| crystal | system | theory | remark | grafting density giving the lowest per-molecule energy (of 2.89, 3.46 and 4.33) [molecules/nm²] |
|---|---|---|---|---|
| clean NiAl(110) surface | ordered monolayer of the phosphonic acid C12H24F3O3P (R-PO(OH)2 → RPO3H* + ½ H2, R = 12,12,12-trifluorododecyl) | optB88-vdW on rev-vdW-DF2 geometries | this kind of calculation missed its lab check | 4.33 |